Calculated properties

* InGaZnO$_4$ (No. 10), $\mathrm{Al_{Ga}}$-$\mathrm{Li_{Zn}}$, Ga and Zn ordered in rows, charge -1, atom: O with 1 Ga at 1.85 Å, 1 Zn at 1.95 Å, 1 Al at 1.98 Å and 1 Li at 1.99 Å, 2.0 Å from the defect: r2SCAN ΔSCF (remark: such values missed their lab check) ΔE$_B$(O 1s) relative to the same site in the perfect lattice -0.62 eV, ΔE$_B$(O 1s) relative to the perfect-crystal O site average -0.55 eV, initial-state O 1s binding-energy shift with respect to the corresponding site in the pristine crystal -0.90 eV, ΔE$_B$(O 1s) due to final-state effects (vs. the same site in the pristine host) 0.28 eV